DFT results

Crystal & Symmetry & Method & Remark & Result \\
\hline
orthorhombic molybdenum iron boride MoFe3B4 & #59 & r²SCAN & the magnetic order is undecided & site magnetic moment (max.) 2.14 μ_B; saturation magnetization 0.00 T; abs((N_↑ − N_↓)/(N_↑ + N_↓)) at EF 0.00 %; ferromagnetic stabilization energy relative to the lowest competing magnetic order -2 meV per magnetic atom \\
NaNiVO4 & P4122 & r²SCAN & - & site magnetic moment (max.) 1.62 μ_B; saturation magnetization 0.00 T; ferromagnetic stabilization energy relative to the lowest competing magnetic order -1 meV per magnetic atom \\
orthorhombic SnNi2Co2Mn2Ge & #38 & r²SCAN & - & site magnetic moment (max.) 3.67 μ_B; saturation magnetization 1.24 T; abs((N_↑ − N_↓)/(N_↑ + N_↓)) at EF 24 %; ferromagnetic stabilization energy relative to the lowest competing magnetic order 62 meV per magnetic atom \\
monoclinic niobium manganese iron silicide Nb2Mn2FeSi & #12 & r²SCAN & - & site magnetic moment (max.) 2.26 μ_B; saturation magnetization 0.00 T; abs((N_↑ − N_↓)/(N_↑ + N_↓)) at EF 0.00 %; ferromagnetic stabilization energy relative to the lowest competing magnetic order -40 meV per magnetic atom \\
cubic Ni6PtSn intermetallic & #225 & r²SCAN & - & site magnetic moment (max.) 0.62 μ_B; saturation magnetization 0.43 T; abs((N_↑ − N_↓)/(N_↑ + N_↓)) at EF 40 %; ferromagnetic stabilization energy relative to the lowest competing magnetic order 33 meV per magnetic atom \\
Sc2ZrC2 & R-3m & r2SCAN+rVV10 & the magnetic order is undecided & site magnetic moment (max.) 0.03 μ_B; saturation magnetization 0.03 T; abs((N_↑ − N_↓)/(N_↑ + N_↓)) at EF 10 % \\
triclinic GdYBiSc3O12 & #1 & r²SCAN & the magnetic order is undecided & site magnetic moment (max.) 6.83 μ_B; saturation magnetization 0.37 T; ferromagnetic stabilization energy relative to the lowest competing magnetic order -1 meV per magnetic atom \\
cubic scandium cobalt antimonide Sc12Co6Sb & #204 & r²SCAN & the magnetic order is undecided & site magnetic moment (max.) 0.67 μ_B; saturation magnetization 0.03 T; abs((N_↑ − N_↓)/(N_↑ + N_↓)) at EF 56 %; ferromagnetic stabilization energy relative to the lowest competing magnetic order 2 meV per magnetic atom \\
tetragonal Ga4In3Cu4Ag4GdSe16 & #81 & r2SCAN+rVV10 & the magnetic order is undecided & site magnetic moment (max.) 6.99 μ_B; saturation magnetization 0.10 T; ferromagnetic stabilization energy relative to the lowest competing magnetic order -2 meV per magnetic atom \\
triclinic lead gadolinium oxide PbGd15O24 & #2 & r²SCAN & the magnetic order is undecided & site magnetic moment (max.) 6.86 μ_B; saturation magnetization 0.00 T; ferromagnetic stabilization energy relative to the lowest competing magnetic order -4.6 meV per magnetic atom \\
orthorhombic HfGdLa2O5N & #36 & r²SCAN & - & site magnetic moment (max.) 6.84 μ_B; saturation magnetization 0.00 T; ferromagnetic stabilization energy relative to the lowest competing magnetic order -3 meV per magnetic atom \\
orthorhombic iron aluminum boride Fe4AlB4 & #71 & r²SCAN & - & site magnetic moment (max.) 2.01 μ_B; saturation magnetization 1.03 T; abs((N_↑ − N_↓)/(N_↑ + N_↓)) at EF 40 %; ferromagnetic stabilization energy relative to the lowest competing magnetic order 34 meV per magnetic atom \\
Nb3Pd2Se2S4 & R3m & r²SCAN & - & site magnetic moment (max.) 0.06 μ_B; saturation magnetization 0.01 T; abs((N_↑ − N_↓)/(N_↑ + N_↓)) at EF 1 % \\
TaS2 & P-62c & r2SCAN+rVV10 & the magnetic order is undecided & site magnetic moment (max.) 0.33 μ_B; saturation magnetization 0.00 T; abs((N_↑ − N_↓)/(N_↑ + N_↓)) at EF 0.00 %; ferromagnetic stabilization energy relative to the lowest competing magnetic order -1 meV per magnetic atom \\
CrTaMo2O10 & P21/m & r2SCAN+U & - & site magnetic moment (max.) 2.36 μ_B; saturation magnetization 0.00 T; ferromagnetic stabilization energy relative to the lowest competing magnetic order -1.8 meV per magnetic atom \\
tetragonal zirconium iron cobalt boride Zr2FeCo5B2 & #127 & r²SCAN & - & site magnetic moment (max.) 3.14 μ_B; saturation magnetization 0.72 T; abs((N_↑ − N_↓)/(N_↑ + N_↓)) at EF 71 %; ferromagnetic stabilization energy relative to the lowest competing magnetic order 26 meV per magnetic atom \\